Compound; Symmetry; Case; Theory; Remark; Mean electron mass [m_e]
monoclinic NiWO₄; P2/c; under biaxial strain of -1.5% in the (001) plane; PW91; -; 0.86
trigonal PbHgSSe; P3m1; -; DFT (PBE); doubtful: the gap is so narrow that the bands may be inverted; 0.08
monoclinic TaNb₃N₄; C2; applied [100]–[001] shear of +0.75%; rVV10; doubtful: the k-points may have missed a band edge, or a crossing of bands; 0.51
monoclinic Na₅Cl₃I₂; C2/m; -; DFT (PBE); -; 0.35